Rb2Li2ZrTe4 in P42/mcm was studied in r2SCAN, where its mass density equals 3.97 g/cm3, its E_hull (compound itself excluded from the hull) equals 5 meV per atom and its atomization energy per atom equals 3.38 eV/atom.

Cs2AgSbI6 in R-3 was studied in r2SCAN+rVV10, where its net magnetic moment μ equals 0.0 μB/atom.